Computed values

Within PBE+D3(BJ), NbS2Se2W (P-6m2, no. 187) (under uniaxial strain of -1.5% in the [0001] direction) is found to have an a-axis lattice constant of 3.277 Å, a length of lattice vector c of 12.22 Å, a density of 7.289 g cm⁻³, a ⟨d_NN⟩ of 2.499 Å, a d_min(Nb–first shell) of 2.566 Å and a distance from Nb to its farthest first-shell neighbor of 2.566 Å.
Br5Na2Rb3 (I4/mmm, no. 139) (under 2 GPa) was studied in PBE, where its electron effective mass m* equals 0.37 m₀.
GeHfMn (P-62m, no. 189) was studied in vdW-DF-cx, where its theoretical energy gap equals 0.00 eV.
Al2GaP3 (I-4m2, no. 119) was studied in r2SCAN, where its c13 equals 65.99 GPa, its c33 equals 138.6 GPa, its c44 equals 63.07 GPa, its VRH Poisson's ratio equals 0.258, its Vickers hardness H_V from an empirical formula equals 7.852 GPa and its longitudinal sound speed in the polycrystalline material equals 7.366 km s⁻¹.
Si5Sn3 (P3m1, no. 156) was studied in GFN1-xTB (tight binding), where its c44 equals 19.47 GPa.
HgS6Zn5 (P3m1, no. 156) was studied in mBJ, where its hole effective mass m_h* harmonically averaged over directions equals 0.800 m₀.
Within MACE-MPA-0 (machine-learned potential), Ge2SeSnTe2 (Imm2, no. 44) (biaxially strained by +3.6% in the (001) plane, cell otherwise fixed) is found to have a ΔE vs. the undeformed cell of 20.53 meV atom⁻¹ and an average in-plane normal stress (+ tensile, − compressive) of 2.974 GPa.
Within PBE, a two-dimensional structure of S2Se2TiZr is found to have a CBM depth below vacuum of 5.46 eV.